Crystal	Space group	Case	Method	Remark	Result
SrPd2GaSi	P4/nmm	antimony-on-silicon substitution, on 1 of 8 sublattice sites	optB88-vdW	doubtful: it includes the strain energy of another functional's geometry	substitution energy -0.1 eV
FeTa2O6	C2/m	-	HSE06	-	theoretical band gap 3.4 eV
Rh4Cu	I4/m	(110) surface, 8.4 Å film	HISS	-	theoretical band gap 0.0 eV
PtCu4Ga	P-3m1	(10-10)-oriented surface, 3.6 Å thick	AM05	-	density of states within about 0.2 eV of the Fermi level 0.459 states/eV per atom
ScInGaN3	C2	-	DSH+SOC	-	theoretical widest gap near the Fermi level 3.108 eV; theoretical gap between filled and empty levels 3.108 eV
YSc2S3	P-3m1	-	r²SCAN	-	density of states within about 0.4 eV of the Fermi level 0.504 states/eV per atom
chalcopyrite CuAlTe2	-	molybdenum-on-copper substitution, on 1 of 8 sublattice sites	PBEsol	doubtful: a missing or small moment may come from starting with too little spin, or none	substitution energy 3.7 eV
Ti3Te	Pm-3m	-	mBEEF	-	density of states within about 0.2 eV of the Fermi level 1.274 states/eV per atom
BiSbSeTe2	R3m	-	rev-vdW-DF2	-	volume 32 Å³/atom
Sr2HgO2Br2	C2/m	Zn substituting for Hg, 1 in 4	LDA	-	theoretical widest gap near the Fermi level 3.179 eV; theoretical gap between filled and empty levels 3.179 eV
SrCuAs	I41md	neutral Cu-on-As antisite, 54-atom cell	vdW-DF2	-	theoretical gap between filled and empty levels 0.000 eV
MnPd5	Amm2	neutral Pd vacancy (site 1 of 3), 36-atom cell, Pd-rich	PBEsol	-	defect formation energy 1.3 eV
Ti7Al6	R-3m	neutral titanium monovacancy (15-fold site), 52-atom cell, Al-rich growth conditions	BEEF-vdW	doubtful: it includes the strain energy of another functional's geometry	defect formation energy 3.0 eV
Y4Pd3Cu	Pmm2	neutral antisite palladium on the copper sublattice, vs. pure elements, 32 atoms/cell	PET-MAD-S 1.6 (machine-learned potential)	-	defect formation energy -1.3 eV
MgSc6In	P4/mmm	tantalum-on-scandium substitution (next to 2 In, 2 Mg and 8 Sc), on 1 of 24 sublattice sites	r2SCAN+SOC	-	density of states within about 0.4 eV of the Fermi level 1.303 states/eV per atom
ordered Rb0.5Li0.5Br	Immm	(100)-oriented surface, 10.7 Å thick	HSE06	-	ionization energy 6.7 eV
Mg3MoN4	C2/m	neutral N vacancy (site 2 of 3), 48-atom cell, from the pure elements	PET-OMat-S (machine-learned potential)	-	defect formation energy 2.8 eV
K2NaCdF6	I4/m	(100)-oriented surface, 6.0 Å thick	r²SCAN	doubtful: the average over energy may be far from the value at the Fermi level itself, and can even change the other way	density of states within about 0.2 eV of the Fermi level 1.189 states/eV per atom
Pt6NiZn2	Fmmm	neutral Pt vacancy (next to 2 Ni, 8 Pt and 2 Zn), 27-atom cell	HSE06	doubtful: the cells may be in different spin or electronic states, so their differences needn't come from the stated change	density of states within about 0.4 eV of the Fermi level 0.353 states/eV per atom; net spin moment of the cell 4.976 μB
Zr4IrGa	P4/mcc	neutral Zr-on-Ir antisite, 24-atom cell, from the pure elements	HSE06	doubtful: it includes the strain energy of another functional's geometry	defect formation energy 3.5 eV
Fe3Ge	Pm-3m	Cd substituting for Fe, 1 in 24	PBEsol	-	substitution energy 1.9 eV
Y2CuTe	Cmcm	-	TASK	-	theoretical band gap 0.0 eV
LiAuH2	R-3m	(11-20)-oriented surface, 14.1 Å thick	rev-vdW-DF2	doubtful: it includes the strain energy of another functional's geometry	surface energy 0.5 J/m2
TiCu2Al	Fm-3m	(110)-oriented surface, 8.4 Å thick	LDA	doubtful: it includes the strain energy of another functional's geometry	surface energy 2.1 J/m2